Computed values

At the PBEsol level, HfTiN (P3m1) shows a density of states within about 0.4 eV of the Fermi energy of 0.764 states/eV per atom. At the PBEsol level, a neutral Zr vacancy defect (Vac$_{Zr}$) (site 2 of 2) in Nb$_3$TiZr$_2$N$_6$ (P3m1) (48-atom cell, from the pure elements) shows an E$_f$ of 3.31 eV. According to HSE06, Ga substituting for Zn (site 1 of 3) in Cd3Zn3STe5 (P1) (1 in 6) has a calculated largest gap near E$_F$ of 1.189 eV and a calculated electronic gap between occupied and empty levels of 0.000 eV. At the HSE06 level, Hg$_3$CdSe$_2$S$_2$ (Cmm2) (remark: doubtful: it includes the strain energy of another functional's geometry) shows a mixing energy relative to CdHg$_3$Se$_4$ and CdHg$_3$S$_4$ in the P-43m structure of 5.620 meV atom⁻¹. At the rMS-RPBEl level, Sn$_3$Rh$_2$RuMg$_3$(10-10) (P-62m) (19.5 Å film) (remark: doubtful: it includes the strain energy of another functional's geometry) shows a surface energy of 1.30 J m⁻². According to r2SCAN, NiTiGe half-Heusler(110) (9.9 Å film) has an E$_{vac}$ − E$_{VBM}$ of 4.29 eV. According to HSE06, a neutral K vacancy defect (Vac$_{K}$) (next to 6 K and 4 Tl) in TlK (Cmce) (24-atom cell) has a calculated electronic gap between occupied and empty levels of 0.000 eV, a net μ$_{spin}$ per cell of 1 μB and a largest local spin magnetic moment μ$_{spin}$ of 0.056 μB. According to HSE12s, the (101) surface of Ti2MoGa2 (P4/mbm) (12.1 Å film) has a calculated band gap E$_g$ of 0.00 eV. According to r2SCAN+rVV10, a Br substitutional on S (Br$_{S}$) (site 5 of 5) in Zn$_4$Cd$_4$S$_5$Te$_3$ (P3m1) (1 in 15) (remark: doubtful) has a net μ$_{spin}$ per cell of 0.333 μB and a largest local spin magnetic moment μ$_{spin}$ of 0.020 μB. According to PET-MAD-S 1.6 (machine-learned potential), Ga$_2$S$_2$Te (I4$_1$md) has an enthalpy of formation of -0.73 eV per atom. At the r2SCAN+D3(BJ)-ATM level, a neutral native K interstitial (K$_{i}$) in K$_2$Rb$_2$OBr$_2$ (I4/mmm) (35-atom cell, from the pure elements) (remark: doubtful) shows an E$_f$ of 1.62 eV. At the r2SCAN level, CoHf$_3$Ge$_2$(100) (Pnma) (15.8 Å film) shows a mean nearest-neighbour distance of 2.506 Å, a distance between the top and bottom atomic planes of the slab of 15.66 Å and a shortest nearest-neighbor distance of 2.359 Å. At the PBEsol level, the (100) surface of CoI2O6 (P21) (10.8 Å film) shows a largest local spin magnetic moment μ$_{spin}$ of 2.468 μB. At the PBEsol level, titanite-type AlCaSiO$_4$F shows a Θ$_D$ (elastic) of 709.3 K. At the EAM (force field) level, Mo$_4$TaTi(100) (Cmmm) (4.4 Å film) shows a surface energy of 1.98 J m⁻². At the AM05 level, a F substitutional on O (F$_{O}$) (next to 2 Nb) in Nb$_2$Ba$_3$NaO$_9$ (P-3m1) (1 in 18) shows a density of states within about 0.4 eV of the Fermi energy of 0.448 states/eV per atom. According to LDA, ordered Ge$_{0.75}$Si$_{0.25}$(110) (I-42d) (15.9 Å film, hydrogen-capped) (remark: doubtful: it includes the strain energy of another functional's geometry) has a γ (relative to bulk and molecular H$_2$) of 0.152 J m⁻². According to PBEsol, Mn2GeO4 (Pbam) (remark: not the ground state) has a V/N of 10.2 A^3/atom. According to r2SCAN, AgLa$_2$Si$_3$ (Fmmm) has a density of states within about 0.4 eV of the Fermi energy of 0.385 states/eV per atom. According to HSE06, the (100) surface of InAlS2 (I4/mcm) (3.9 Å film) (remark: doubtful: it includes the strain energy of another functional's geometry) has a surface energy of 0.24 J m⁻². At the optB88-vdW level, a neutral H interstitial in Nb4Ru (P-1) (35-atom cell, Ru-rich) (remark: doubtful: it includes the strain energy of another functional's geometry) shows an E$_f$ of 0.06 eV. At the PBEsol level, PtDySb(110) (F-43m) (4.6 Å film) shows a surface energy of 1.09 J m⁻². At the r2SCAN level, a Ga substitutional on Ge (Ga$_{Ge}$) (site 6 of 7) in Ge$_7$S$_2$Se$_2$Te$_3$ (Cm) (1 in 28) shows a lattice parameter along the a axis of 7.720 Å, a b-axis lattice constant of 3.991 Å, a unit cell dimension c of 22.93 Å, an average distance from the impurity site to the 6 nearest atoms of 2.888 Å and a ΔV$_{atom}$/V$_{atom}$ of -0.446 %. At the HISS level, Ti$_2$ZrGeO$_8$(010) (Cmm2) (9.9 Å film) shows an E$_{vac}$ − E$_{VBM}$ of 8.73 eV.